First-principles data

| Compound | Case | Functional | Remark | Result |
|---|---|---|---|---|
| m-zirconia | substitutional Ga on the Zr site, spin state with total moment 1 μB for defect charge 0 and 0 μB for defect charge -1 | DD-r²SCAN | the same atoms are lower as another defect; from an extrapolated curve; such values missed their lab check | relaxation energy (charge 0, from the geometry of charge -1) 1.32 eV; Huang Rhys factor (charge 0, from the geometry of charge -1) 37 |
| monoclinic gallium oxide | substitutional C on the O site complexed with interstitial H, O site, CN = 3 (Ga), d_avg = 1.91 Å, M = 0 μB (q = +1), 1 μB (q = 0), metastable at q = +1 | HISS | a lower electronic state was found; one charge is never the lowest (negative U); from an extrapolated curve; such values missed their lab check | relaxation energy (charge 0, from the geometry of charge +1) 4.21 eV |
| AlN (aluminum nitride) | substitutional Sc on the Al site complexed with an Al vacancy defect, spin state with total moment 3 μB for defect charge 0 and 2 μB for defect charge -1 | DD-r²SCAN | the spin is unsure; such values missed their lab check | relaxation energy (charge 0, from the geometry of charge -1) 0.69 eV; Huang Rhys factor (charge 0, from the geometry of charge -1) 14; effective phonon energy (charge 0, along the 0/-1 configuration coordinate) 41 meV; relaxation energy (charge -1, from the geometry of charge 0) 0.84 eV; Huang Rhys factor (charge -1, from the geometry of charge 0) 17; effective phonon energy (charge -1, along the 0/-1 configuration coordinate) 42 meV |
| GaN (gallium nitride) | substitutional Cd on the Ga site complexed with a Ga vacancy defect, net spin moment: 0 μB for charge 0, 1 μB for charge -1, metastable defect configuration for charge -1 | HSE06 hybrid DFT | the same atoms are lower as another defect; such values missed their lab check | relaxation energy (charge 0, from the geometry of charge -1) 1.00 eV; Huang Rhys factor (charge 0, from the geometry of charge -1) 29; effective phonon energy (charge 0, along the 0/-1 configuration coordinate) 31 meV; relaxation energy (charge -1, from the geometry of charge 0) 0.98 eV; Huang Rhys factor (charge -1, from the geometry of charge 0) 31; effective phonon energy (charge -1, along the 0/-1 configuration coordinate) 28 meV |